DFT results

Calculations on an iron–oxygen defect pair (Fe(Ga)–O(N)) in wurtzite GaN (charge 0, spin 2, about Cs symmetry, nucleus: Ga with 4 N at 1.92 to 1.96 Å, 3.09 Å from the atom with the most spin, mean of 2 alike) with DD-PBE0 on HSE06 geometries yield a ⁶⁹Ga nuclear quadrupole coupling eQV_zz/h of -6.44 MHz and a ∫(ρ↑ − ρ↓) dV over the atom's Voronoi cell of 0.008 electrons.